First-principles data

We ran r2SCAN+rVV10 on the (010) surface of KSb3S5 (P21/c) and found that its surface energy σ is 0.3 J/m^2.
We ran r2SCAN on the (101) face of BiPtO (P4/nmm) and found that its surface energy σ is 0.4 J/m^2.
When the (10$\bar{1}$1) face of ScInGa$_{2}$S$_{6}$ (P3$_{1}$) is calculated with r2SCAN, the surface energy σ is 0.5 J/m^2.
We ran r2SCAN on the (10-11) surface of Co3Ni4CuSi16 (R-3m) (no spin) and found that its surface energy σ is 1.3 J/m^2.
We ran r2SCAN on the (10$\bar{1}$2) face of Hf$_{3}$TiB$_{2}$C$_{3}$ (P3m1) and found that its surface energy σ is 2.4 J/m^2.
We ran r2SCAN on the (10$\bar{1}$1) face of Sc$_{3}$Os$_{3}$Ge$_{2}$Si (P$\bar{6}$2m) and found that its surface energy σ is 2.3 J/m^2.
When the (001) face of Pd$_{2}$Ag$_{11}$Zn$_{7}$ (P4/mmm) is calculated with PBEsol, the surface energy σ is 1.1 J/m^2.
When the (11$\bar{2}$1) face of HfBeGe (P$\bar{6}$m2) is calculated with PBEsol, the surface energy σ is 2.3 J/m^2.
When the (110) face of ScNb (Pm$\bar{3}$m) is calculated with r2SCAN, the surface energy σ is 1.4 J/m^2.
When the (023) face of Sc$_{4}$SbS$_{2}$ (Cmcm) is calculated with r2SCAN, the surface energy σ is 1.0 J/m^2.
We ran r2SCAN on the (530) face of WOI$_{4}$ (I4/m) and found that its surface energy σ is 0.1 J/m^2.
We ran r2SCAN+rVV10 on the (10-13) surface of NF3 (P63) and found that its surface energy σ is 0.1 J/m^2.